Relaxed structures from a DFT study of these cases:
- an Al vacancy with added H near the interface of amorphous Al2O3 on amorphous InGaZnO4
- an Al vacancy near the interface of amorphous Al2O3 on amorphous InGaZnO4

They can include metastable forms and reference structures, such as a clean host or a free molecule. Learned potentials proposed many of the starting structures, and made any amorphous part.

A periodic cell (Al51Ga20HIn20O158Zn20, charge -2), relaxed in r2SCAN:
270
Lattice="11 0 0 0 11 0 0 0 25.6374" pbc="T T T"
O 7.574 9.493 0.24
O 0.274 9.919 0.248
Ga 8.267 3.75 0.308
In 2.554 3.943 0.495
Zn 6.853 0.247 0.609
Zn 3.602 0.519 0.689
O 5.703 7.187 0.661
Ga 5.679 5.298 1.096
O 8.946 5.333 1.065
In 3.563 7.512 1.093
O 1.372 7.71 1.119
In 9.408 9.097 1.103
O 5.865 3.228 1.178
In 10.932 6.137 1.154
O 3.822 5.39 1.302
O 3.35 9.745 1.539
O 3.067 2.203 1.605
O 9.042 2.654 1.586
O 0.398 0.957 1.738
Zn 10.947 2.869 1.656
Zn 1.485 9.639 1.845
O 5.596 0.32 2.127
O 0.89 4.455 2.175
O 9.687 7.504 2.534
Ga 5.802 2.076 2.564
O 8.854 10.5 2.617
O 6.388 5.549 2.874
Zn 8.439 5.79 2.939
Ga 10.433 0.279 3.143
O 4.341 7.704 3.101
Ga 2.867 1.992 3.403
In 4.38 9.889 3.404
Zn 8.812 2.812 3.505
O 0.475 9.702 3.525
O 1.151 6.706 3.689
O 7.144 1.926 3.822
O 4.608 2.65 3.878
O 2.93 0.294 4.035
Zn 5.01 4.671 4.025
Ga 1.339 4.844 3.956
Ga 10.81 7.938 3.955
O 9.268 4.516 4.214
O 1.654 2.955 4.337
In 6.09 7.352 4.297
O 6.188 9.428 4.309
O 10.057 1.495 4.43
Zn 2.955 7.106 4.351
In 7.625 10.916 4.431
O 3.205 5.153 4.551
O 7.967 6.912 5.022
Zn 1.704 10.161 5.057
O 3.096 8.839 5.178
Ga 5.688 2.331 5.527
O 6.183 4.134 5.525
Zn 0.051 2.753 5.625
O 10.707 8.035 5.741
O 0.77 4.803 5.823
O 8.962 10.137 5.817
In 8.261 4.979 5.947
O 6.565 0.829 6.067
O 5.101 6.793 6.099
In 2.717 3.912 6.289
O 4.083 2.231 6.538
Zn 0.301 6.439 6.694
In 8.758 8.206 6.687
O 1.006 10.623 6.806
In 4.012 8.307 6.987
O 1.403 2.437 7.121
O 9.669 2.482 7.107
In 9.946 0.356 7.18
Zn 2.749 0.83 7.264
Zn 5.622 5.342 7.384
O 9.43 6.219 7.362
O 1.839 7.509 7.577
O 4.103 10.341 7.61
O 6.958 8.758 7.721
O 7.432 4.41 7.77
O 3.913 4.503 7.893
Ga 0.959 9.119 7.916
In 6.27 10.814 7.866
O 10.205 8.883 8.45
O 8.313 0.318 8.532
In 8.008 2.533 8.545
Ga 4.332 2.766 8.492
O 5.983 1.91 8.619
In 0.218 3.037 8.768
Zn 8.537 5.497 9.023
O 4.23 8.093 9.074
O 10.841 0.961 9.249
O 3.159 1.446 9.156
O 5.97 5.954 9.301
O 1.951 9.662 9.431
Zn 2.286 7.206 9.476
O 9.436 3.812 9.639
In 6.395 8.015 9.583
Ga 3.852 9.849 9.655
Zn 1.58 0.484 9.938
O 5.638 10.396 9.934
O 1.617 3.927 9.985
Ga 10.032 7.924 10.081
O 8.377 7.074 10.152
O 4.54 3.412 10.344
O 0.491 6.858 10.358
In 9.288 0.236 10.512
Ga 4.77 5.23 10.468
Zn 5.882 1.442 10.561
O 7.856 1.788 10.673
O 3.235 6.312 10.845
Ga 2.853 2.921 11.049
O 9.807 9.374 11.258
O 1.986 1.39 11.54
In 9.039 3.125 11.727
In 1.208 5.28 11.653
O 6.073 8.244 11.665
O 3.602 9.38 11.687
Zn 7.401 6.552 12.041
Ga 4.38 7.437 12.002
O 5.059 1.171 12.206
O 5.393 5.79 12.156
O 10.876 3.694 12.325
Zn 5.462 10.152 12.328
O 10.063 0.985 12.42
O 2.788 4.06 12.505
O 8.022 4.75 12.474
Ga 0.843 1.274 12.919
Ga 9.94 9.006 13.073
O 8.662 7.635 13.192
Ga 2.44 9.183 13.224
O 0.676 8.326 13.365
Zn 4.325 4.631 13.468
O 3.34 7.489 13.479
Ga 5.984 1.708 13.696
O 7.861 2.21 13.655
O 0.599 5.623 13.685
O 1.577 10.793 13.774
O 6.383 10.691 13.949
O 5.832 3.591 14.03
Al 10.969 4.024 14.118
Al 7.609 4.054 14.057
O 0.685 2.369 14.359
Al 0.65 7.062 14.624
O 9.636 10.034 14.572
In 9.278 1.108 14.745
O 9.333 3.854 14.885
Ga 8.344 7.119 14.896
O 7.3 5.598 15.012
O 3.123 9.304 15.103
O 4.037 5.655 15.265
Al 3.688 7.561 15.315
O 5.332 1.463 15.516
O 5.581 7.568 15.467
Al 1.909 10.489 15.52
O 10.162 7.351 15.567
O 1.962 6.833 15.729
Al 6.226 10.938 15.666
O 2.994 3.39 15.792
Al 5.705 5.808 15.895
O 0.615 4.26 16.021
Al 2.416 5.078 16.031
Al 1.339 2.515 16.071
Al 9.822 9.08 16.13
O 7.868 0.388 16.249
O 8.087 8.477 16.184
O 2.185 0.997 16.299
Al 4.575 2.81 16.38
O 0.505 9.712 16.351
O 10.472 1.895 16.555
Al 9.757 3.584 16.676
O 5.66 4.19 16.796
O 5.525 9.8 16.808
H 9.319 6.027 16.917
Al 6.488 8.233 16.898
O 8.02 2.957 17.261
O 8.99 5.188 17.269
O 3.859 7.711 17.346
O 6.643 6.376 17.472
Al 7.208 4.513 17.606
Al 7.863 1.275 17.769
O 2.451 5.24 17.821
Al 4.174 9.349 17.829
O 2.737 10.243 17.805
O 4.238 2.039 17.944
Al 2.631 1.106 18.128
O 1.507 2.602 18.055
Al 1.008 9.641 18.052
Al 2.655 6.904 18.334
O 10.308 3.552 18.527
O 10.109 9.14 18.451
O 6.457 0.619 18.637
Al 10.847 1.821 18.622
Al 1.123 4.326 18.648
O 1.309 8.001 18.576
O 6.76 8.559 18.69
O 0.783 0.221 18.842
O 9.258 0.904 18.793
O 0.096 5.786 18.919
Al 7.198 6.86 19.158
Al 9.434 5.065 19.267
Al 10.659 7.487 19.277
O 7.483 4.768 19.362
O 8.931 6.873 19.388
Al 5.087 1.587 19.455
O 4.556 9.384 19.634
Al 9.461 10.356 19.611
Al 6.37 10.036 19.742
O 3.302 0.954 19.9
O 3.414 6.771 19.942
O 1.867 4.266 20.344
O 5.933 6.436 20.353
O 0.429 1.945 20.454
O 5.968 2.855 20.45
O 7.977 10.201 20.484
Al 0.949 0.226 20.709
Al 4.82 7.806 20.731
Al 6.157 4.67 20.775
O 2.057 9.789 20.848
O 5.551 0.404 20.863
Al 3.74 10.525 20.912
O 9.772 4.724 20.978
O 0.092 7.517 21.009
Al 2.93 5.506 21.057
O 10.421 10.378 21.063
Al 1.293 3.02 21.477
O 6.178 8.808 21.475
O 4.359 4.612 21.634
Al 6.579 1.702 21.797
Al 0.043 5.816 21.827
Al 1.656 8.201 21.771
O 3.594 8.242 22.014
Al 7.582 9.639 22.107
O 8.252 2.362 22.239
O 1.804 6.303 22.162
O 7.182 4.889 22.302
Al 8.854 4.208 22.406
O 0.983 0.484 22.532
O 2.686 2.469 22.502
O 0.447 3.995 22.651
O 3.848 10.939 22.729
Al 4.129 3.404 22.909
Al 10.591 10.255 22.859
O 6.979 0.125 22.985
O 9.04 9.094 22.978
O 5.61 2.458 23.103
O 9.778 5.969 23.107
Al 2.459 0.862 23.306
O 0.751 8.878 23.278
O 5.011 6.446 23.62
Al 4.132 7.914 23.64
Al 6.566 5.776 23.717
Al 5.335 10.825 23.69
Al 9.261 7.49 23.772
Al 8.686 1.722 23.857
O 9.983 0.534 24.177
O 9.3 3.548 24.195
O 7.566 7.182 24.202
Al 0.087 3.931 24.336
O 5.35 9.136 24.258
O 4.048 3.506 24.677
O 2.811 8.043 24.761
O 2.155 0.538 24.971
Al 5.7 2.672 24.999
Al 1.032 8.405 25.017
O 5.165 0.843 25.134
O 6.675 4.608 25.086
O 7.48 1.956 25.155
O 0.982 5.149 25.213
O 10.243 7.69 25.238
Al 6.55 8.236 25.215
O 0.563 2.573 25.347
Al 0.449 0.742 25.511

A periodic cell (Al51Ga20HIn20O158Zn20, charge -2), relaxed in r2SCAN:
270
Lattice="11 0 0 0 11 0 0 0 25.6374" pbc="T T T"
O 7.57 9.494 0.235
O 0.264 9.917 0.243
Ga 8.265 3.756 0.298
In 2.548 3.944 0.49
Zn 6.847 0.251 0.59
Zn 3.59 0.519 0.674
O 5.698 7.194 0.663
Ga 5.674 5.303 1.09
O 8.942 5.337 1.065
In 10.927 6.134 1.142
In 3.557 7.514 1.092
O 1.363 7.709 1.116
In 9.4 9.092 1.099
O 5.854 3.229 1.175
O 3.817 5.392 1.3
O 3.342 9.749 1.536
O 3.058 2.199 1.6
O 9.033 2.66 1.585
Zn 10.939 2.869 1.647
O 0.388 0.956 1.732
Zn 1.476 9.638 1.839
O 5.6 0.316 2.122
O 0.887 4.455 2.169
O 9.685 7.503 2.534
Ga 5.801 2.072 2.557
O 8.854 10.492 2.623
O 6.384 5.551 2.873
Zn 8.438 5.786 2.937
Ga 10.432 0.276 3.141
O 4.337 7.707 3.101
Ga 2.866 1.988 3.398
In 4.381 9.891 3.396
Zn 8.808 2.809 3.503
O 0.475 9.701 3.527
O 1.151 6.704 3.693
O 7.138 1.923 3.825
O 4.607 2.646 3.874
O 2.932 0.292 4.04
Zn 5.011 4.666 4.021
Ga 1.34 4.841 3.952
Ga 10.808 7.935 3.955
O 9.265 4.512 4.216
O 1.654 2.953 4.332
In 6.087 7.349 4.296
O 6.184 9.427 4.313
O 10.054 1.49 4.432
Zn 2.954 7.104 4.35
In 7.626 10.909 4.43
O 3.207 5.15 4.551
O 7.963 6.909 5.027
Zn 1.704 10.155 5.061
O 3.095 8.832 5.186
Ga 5.695 2.325 5.518
O 6.184 4.13 5.524
Zn 0.052 2.752 5.62
O 10.704 8.027 5.744
O 0.773 4.797 5.824
O 8.96 10.13 5.822
In 8.258 4.975 5.949
O 6.574 0.825 6.072
O 5.106 6.788 6.103
In 2.723 3.904 6.286
O 4.092 2.224 6.536
Zn 0.3 6.432 6.695
In 8.759 8.198 6.691
O 1.007 10.61 6.815
In 4.011 8.299 6.99
O 1.408 2.427 7.116
O 9.674 2.477 7.112
In 9.951 0.352 7.176
Zn 2.759 0.822 7.26
Zn 5.626 5.337 7.387
O 9.429 6.212 7.372
O 1.836 7.501 7.587
O 4.109 10.332 7.618
O 6.969 8.745 7.735
O 7.433 4.399 7.775
O 3.919 4.494 7.894
Ga 0.959 9.112 7.934
In 6.279 10.802 7.865
O 8.321 0.31 8.533
Ga 4.343 2.758 8.49
O 10.208 8.876 8.479
O 5.989 1.895 8.629
In 8.012 2.524 8.553
In 0.218 3.027 8.761
Zn 8.533 5.488 9.033
O 4.235 8.078 9.077
O 10.847 0.952 9.25
O 3.166 1.443 9.151
O 5.983 5.946 9.309
O 1.959 9.658 9.442
Zn 2.297 7.19 9.479
O 9.442 3.804 9.649
In 6.401 8.008 9.599
Ga 3.861 9.834 9.657
Zn 1.591 0.485 9.932
O 5.654 10.367 9.934
O 1.617 3.925 9.977
Ga 10.033 7.915 10.11
O 8.383 7.056 10.183
O 4.548 3.403 10.35
O 0.502 6.861 10.378
In 9.293 0.216 10.51
Ga 4.786 5.221 10.478
Zn 5.89 1.422 10.565
O 7.864 1.775 10.678
O 3.246 6.296 10.848
Ga 2.857 2.926 11.043
O 9.765 9.352 11.299
O 2 1.392 11.534
In 1.202 5.263 11.644
In 9.051 3.103 11.738
O 6.087 8.221 11.691
O 3.617 9.362 11.687
Ga 4.379 7.418 12.016
Zn 7.423 6.54 12.069
O 5.088 1.126 12.214
O 5.395 5.777 12.173
O 10.9 3.651 12.338
Zn 5.493 10.123 12.34
O 10.067 0.954 12.41
O 2.781 4.054 12.512
O 8.03 4.73 12.478
Ga 0.837 1.295 12.897
Ga 9.91 9.035 13.125
Ga 2.449 9.198 13.214
O 8.7 7.6 13.288
O 0.65 8.36 13.414
Zn 4.333 4.602 13.475
O 3.308 7.482 13.478
O 0.544 5.641 13.649
Ga 6.013 1.671 13.701
O 7.888 2.186 13.677
O 1.587 10.808 13.743
O 5.836 3.549 14.011
O 6.418 10.661 13.963
Al 7.61 4.032 14.062
Al 10.971 4.024 14.136
O 0.638 2.332 14.376
Al 0.714 7.057 14.591
O 9.628 10.025 14.65
In 9.326 1.135 14.796
O 9.332 3.86 14.891
O 7.25 5.572 14.994
Ga 8.248 7.096 14.958
O 3.133 9.319 15.085
O 4.045 5.663 15.259
Al 3.7 7.575 15.314
O 5.387 1.446 15.533
O 5.597 7.577 15.454
Al 1.915 10.51 15.484
O 1.978 6.832 15.731
O 10.223 7.263 15.698
Al 6.269 10.917 15.679
O 3.032 3.378 15.782
Al 5.692 5.81 15.923
O 0.675 4.29 15.958
Al 2.448 5.066 16.031
Al 1.343 2.532 16.073
O 8.107 8.44 16.223
O 7.919 0.322 16.293
O 2.179 1.004 16.289
Al 9.781 9.188 16.299
O 0.531 9.719 16.33
Al 4.622 2.811 16.371
H 10.121 6.574 16.405
O 10.468 1.944 16.581
Al 9.681 3.642 16.716
O 5.688 4.195 16.792
O 5.538 9.791 16.808
Al 6.481 8.222 16.926
O 7.984 2.914 17.261
O 8.955 5.208 17.274
O 3.843 7.734 17.337
O 6.588 6.41 17.475
Al 7.269 4.537 17.583
Al 7.854 1.259 17.789
O 2.462 5.249 17.817
Al 4.192 9.361 17.84
O 2.773 10.278 17.806
O 4.263 2.049 17.934
O 1.527 2.619 18.041
Al 1.064 9.684 18.017
Al 2.659 1.14 18.112
Al 2.632 6.923 18.324
O 10.045 9.184 18.327
O 10.344 3.577 18.526
O 6.448 0.603 18.644
Al 10.85 1.841 18.605
Al 1.119 4.343 18.642
O 1.289 8.047 18.553
O 6.75 8.566 18.708
O 0.772 0.224 18.825
O 9.259 0.927 18.805
O 0.116 5.835 18.863
Al 9.426 5.127 19.148
Al 7.191 6.849 19.163
Al 10.647 7.512 19.252
O 7.442 4.821 19.36
O 8.928 6.933 19.394
Al 5.097 1.602 19.453
O 4.55 9.399 19.643
Al 9.455 10.37 19.589
Al 6.367 10.036 19.762
O 3.306 0.984 19.891
O 3.385 6.797 19.935
O 1.846 4.283 20.34
O 0.433 1.944 20.435
O 5.973 2.868 20.447
O 5.914 6.462 20.371
O 7.983 10.212 20.485
Al 0.949 0.229 20.69
Al 4.808 7.825 20.734
Al 6.156 4.689 20.763
O 2.071 9.805 20.84
O 5.547 0.422 20.869
O 9.759 4.777 20.903
Al 3.743 10.56 20.905
Al 2.917 5.52 21.049
O 0.101 7.55 20.974
O 10.433 10.351 21.029
Al 1.27 3.03 21.465
O 6.166 8.841 21.48
O 4.343 4.623 21.626
Al 6.581 1.723 21.796
Al 0.017 5.845 21.772
Al 1.66 8.211 21.76
O 3.582 8.232 22.023
O 1.776 6.302 22.15
Al 7.581 9.655 22.108
O 8.261 2.374 22.226
O 7.187 4.894 22.291
Al 8.879 4.231 22.355
O 0.97 0.488 22.514
O 2.661 2.49 22.505
O 0.369 3.974 22.623
O 3.837 10.955 22.724
Al 10.588 10.256 22.84
Al 4.117 3.415 22.902
O 6.978 0.139 22.986
O 9.04 9.103 22.971
O 5.603 2.474 23.098
O 9.767 5.985 23.067
Al 2.442 0.873 23.297
O 0.749 8.883 23.268
O 5.016 6.449 23.628
Al 4.129 7.912 23.644
Al 6.572 5.774 23.707
Al 5.328 10.831 23.68
Al 8.686 1.742 23.848
Al 9.257 7.495 23.759
O 9.977 0.542 24.165
O 9.285 3.564 24.198
O 7.564 7.186 24.197
Al 0.073 3.928 24.323
O 5.343 9.142 24.255
O 4.038 3.511 24.673
O 2.805 8.042 24.762
O 2.14 0.537 24.959
Al 5.694 2.679 24.993
Al 1.025 8.406 25.008
O 5.157 0.849 25.126
O 7.474 1.961 25.147
O 6.668 4.614 25.086
O 0.976 5.144 25.198
O 10.24 7.686 25.226
Al 6.543 8.237 25.209
O 0.552 2.573 25.34
Al 0.435 0.742 25.502

A periodic cell (Al51Ga20HIn20O158Zn20, charge -2), relaxed in r2SCAN:
270
Lattice="11 0 0 0 11 0 0 0 25.6374" pbc="T T T"
O 7.572 9.486 0.237
O 0.272 9.911 0.24
Ga 8.271 3.743 0.305
In 2.557 3.935 0.496
Zn 6.854 0.239 0.612
Zn 3.602 0.511 0.692
O 5.707 7.178 0.653
Ga 5.68 5.29 1.091
O 8.955 5.321 1.067
In 3.571 7.51 1.076
O 1.376 7.702 1.113
In 9.407 9.088 1.091
O 5.854 3.224 1.171
In 10.939 6.128 1.163
O 3.823 5.387 1.298
O 3.347 9.741 1.546
O 3.07 2.194 1.612
O 9.048 2.645 1.582
Zn 10.949 2.859 1.644
O 0.403 0.948 1.734
Zn 1.48 9.629 1.832
O 5.597 0.307 2.134
O 0.899 4.433 2.171
O 9.673 7.5 2.528
Ga 5.795 2.07 2.554
O 8.851 10.505 2.595
O 6.392 5.54 2.869
Zn 8.44 5.779 2.937
Ga 10.428 0.278 3.134
O 4.359 7.692 3.082
Ga 2.868 1.984 3.409
In 4.371 9.876 3.413
Zn 8.824 2.809 3.502
O 0.453 9.688 3.5
O 1.121 6.678 3.663
O 7.154 1.928 3.786
O 4.611 2.645 3.878
Ga 10.795 7.923 3.95
Zn 5.015 4.671 4.021
Ga 1.33 4.822 3.955
O 2.933 0.292 4.06
O 9.283 4.51 4.216
O 1.652 2.938 4.35
Zn 2.942 7.077 4.279
In 6.096 7.346 4.293
O 6.179 9.426 4.325
O 10.064 1.48 4.442
In 7.621 10.914 4.389
O 3.2 5.136 4.534
O 7.975 6.904 5.012
Zn 1.681 10.125 5.018
O 3.057 8.796 5.123
Ga 5.69 2.338 5.52
O 6.193 4.132 5.521
Zn 0.061 2.768 5.633
O 10.719 8.038 5.737
O 0.782 4.8 5.828
O 8.941 10.131 5.799
In 8.268 4.974 5.949
O 6.631 0.875 6.042
O 5.091 6.754 6.074
In 2.729 3.921 6.296
O 4.085 2.219 6.527
Zn 0.322 6.44 6.707
In 8.765 8.197 6.681
O 0.989 10.635 6.757
In 3.959 8.244 6.939
In 9.94 0.386 7.12
Zn 2.739 0.816 7.116
O 9.682 2.514 7.099
O 1.432 2.441 7.152
Zn 5.61 5.323 7.388
O 9.448 6.209 7.352
O 4.166 10.33 7.364
O 1.829 7.524 7.573
O 6.981 8.736 7.709
O 7.426 4.433 7.781
In 6.355 10.793 7.776
O 3.92 4.441 7.912
Ga 0.919 9.124 7.86
O 10.179 8.892 8.429
O 8.343 0.344 8.501
In 8.006 2.551 8.54
Ga 4.316 2.687 8.512
O 5.994 1.905 8.611
In 0.216 3.045 8.781
Zn 8.542 5.516 9.017
O 4.189 8.233 9.031
O 3.266 1.138 9.085
O 10.858 0.967 9.235
O 5.878 5.999 9.273
Ga 3.868 10.12 9.309
O 1.954 9.667 9.363
O 9.433 3.826 9.633
Zn 2.283 7.474 9.573
In 6.316 8.063 9.578
O 5.663 10.406 9.817
Zn 1.565 0.473 9.964
O 1.622 3.892 10.016
O 8.338 7.084 10.133
Ga 9.989 7.934 10.063
O 4.453 3.391 10.335
Ga 4.687 5.239 10.427
O 0.475 6.916 10.36
In 9.306 0.245 10.494
Zn 5.929 1.359 10.546
O 7.874 1.786 10.657
O 3.186 6.356 10.826
Ga 2.829 2.966 11.175
O 9.792 9.381 11.245
O 2.009 1.387 11.552
In 1.192 5.336 11.637
In 9.036 3.137 11.724
O 6.043 8.259 11.661
O 3.571 9.357 11.796
Zn 7.353 6.559 12.013
Ga 4.334 7.467 12.009
O 5.353 5.794 12.109
O 5.058 1.177 12.18
O 10.873 3.719 12.301
O 10.074 0.997 12.401
Zn 5.343 10.145 12.387
O 8.001 4.757 12.463
O 2.761 4.132 12.569
Ga 0.846 1.243 12.932
Ga 9.92 8.992 13.055
O 8.633 7.633 13.176
Ga 2.422 9.152 13.269
O 0.652 8.321 13.376
Zn 4.339 4.695 13.482
O 3.31 7.417 13.514
O 7.847 2.206 13.638
Ga 5.967 1.71 13.686
O 0.566 5.633 13.677
O 1.556 10.78 13.809
O 5.82 3.595 14.015
Al 7.596 4.054 14.045
O 6.343 10.695 13.954
Al 10.966 4.026 14.098
O 0.695 2.38 14.34
O 9.616 10.041 14.542
Al 0.636 7.054 14.634
In 9.263 1.117 14.742
O 9.327 3.843 14.869
Ga 8.319 7.116 14.88
O 7.287 5.589 15.014
O 3.096 9.276 15.129
O 4.032 5.642 15.307
Al 3.672 7.535 15.332
O 5.322 1.472 15.515
O 5.572 7.561 15.473
O 10.137 7.351 15.556
Al 1.893 10.474 15.552
Al 6.206 10.944 15.671
O 2.981 3.38 15.803
O 1.938 6.814 15.751
Al 5.702 5.803 15.917
O 0.601 4.254 16.02
Al 2.401 5.064 16.045
Al 1.328 2.508 16.064
Al 9.799 9.084 16.083
O 7.857 0.383 16.244
O 8.07 8.485 16.169
O 2.172 0.992 16.306
Al 4.562 2.808 16.39
O 0.467 9.71 16.366
O 10.465 1.889 16.538
Al 9.758 3.583 16.665
O 5.659 4.179 16.809
O 5.508 9.8 16.811
H 9.304 6.025 16.913
Al 6.479 8.236 16.897
O 8.021 2.948 17.253
O 8.986 5.182 17.265
O 3.852 7.697 17.354
O 6.644 6.371 17.476
Al 7.211 4.501 17.608
Al 7.859 1.268 17.767
O 2.443 5.225 17.833
Al 4.154 9.34 17.827
O 2.711 10.226 17.795
O 4.225 2.027 17.949
Al 2.614 1.096 18.132
O 1.494 2.595 18.06
Al 0.975 9.627 18.07
Al 2.645 6.892 18.338
O 10.299 3.545 18.526
O 10.114 9.133 18.508
O 6.452 0.616 18.637
Al 10.841 1.817 18.631
O 1.302 7.988 18.583
Al 1.115 4.315 18.659
O 6.759 8.558 18.688
O 0.779 0.22 18.85
O 9.254 0.898 18.792
O 0.091 5.776 18.934
Al 7.194 6.858 19.158
Al 9.428 5.054 19.272
Al 10.651 7.479 19.292
O 7.481 4.751 19.364
O 8.924 6.86 19.396
Al 5.077 1.577 19.456
O 4.548 9.377 19.63
Al 9.454 10.358 19.629
Al 6.362 10.031 19.741
O 3.291 0.94 19.903
O 3.411 6.762 19.944
O 5.93 6.427 20.349
O 1.866 4.256 20.35
O 0.422 1.942 20.462
O 5.96 2.845 20.452
O 7.965 10.204 20.491
Al 0.944 0.224 20.717
Al 4.816 7.798 20.725
Al 6.155 4.661 20.772
O 5.542 0.394 20.863
O 2.045 9.78 20.851
Al 3.731 10.511 20.915
O 9.77 4.709 20.983
O 0.083 7.507 21.023
Al 2.929 5.498 21.06
O 10.41 10.389 21.08
Al 1.293 3.012 21.483
O 6.174 8.797 21.473
O 4.359 4.606 21.635
Al 6.575 1.691 21.795
Al 0.044 5.802 21.831
Al 1.65 8.192 21.772
O 3.591 8.242 22.009
Al 7.575 9.629 22.109
O 8.247 2.353 22.24
O 1.806 6.298 22.164
O 7.177 4.881 22.301
Al 8.847 4.197 22.406
O 0.983 0.48 22.541
O 2.688 2.461 22.504
O 0.455 3.993 22.655
O 3.845 10.929 22.732
Al 4.129 3.397 22.907
Al 10.587 10.25 22.867
O 6.976 0.117 22.987
O 9.036 9.086 22.981
O 5.607 2.447 23.104
O 9.777 5.954 23.111
Al 2.461 0.856 23.311
O 0.748 8.871 23.279
O 5.01 6.442 23.617
Al 4.132 7.911 23.631
Al 6.564 5.769 23.714
Al 5.332 10.819 23.692
Al 9.262 7.48 23.769
Al 8.681 1.713 23.856
O 9.979 0.527 24.182
O 9.3 3.537 24.194
O 7.566 7.174 24.197
Al 0.086 3.928 24.337
O 5.349 9.129 24.256
O 4.047 3.5 24.676
O 2.812 8.041 24.755
O 2.158 0.53 24.975
Al 5.698 2.664 24.997
Al 1.031 8.395 25.012
O 5.164 0.835 25.138
O 6.679 4.603 25.084
O 7.478 1.95 25.157
O 0.982 5.142 25.217
O 10.244 7.678 25.236
Al 6.551 8.229 25.209
O 0.567 2.565 25.341
Al 0.449 0.735 25.506
